{"formula": "Li₂CoGeS₄", "sg": "Pc, #7", "xc": "r2SCAN meta-GGA", "Curie–Weiss temperature [K]": -7.8}
{"formula": "Zr₃MnN", "sg": "Cmcm, #63", "xc": "r2SCAN meta-GGA", "remark": "With all its spins parallel, the crystal lies 41 meV per spin above this order in r2SCAN, which is far less than in the model. So its spins don't follow the model, and none of these values can be relied on", "Curie–Weiss temperature [K]": -322}
{"formula": "NaNi₄(CO₃)₃(OH)₃·3H₂O", "sg": "P6₃, #173", "xc": "r2SCAN+U+rVV10", "Curie–Weiss temperature [K]": -27}
{"formula": "Li₂Mn₃SnO₈", "sg": "Cmc2₁, #36", "xc": "r2SCAN+U", "Curie–Weiss temperature [K]": -24}
{"formula": "KBaVF₆", "sg": "P3m1, #156", "xc": "r2SCAN+U", "Curie–Weiss temperature [K]": -0.98}
{"formula": "MnFeCl₄", "sg": "C2/m, #12", "xc": "r2SCAN+U+rVV10", "Curie–Weiss temperature [K]": 8.3}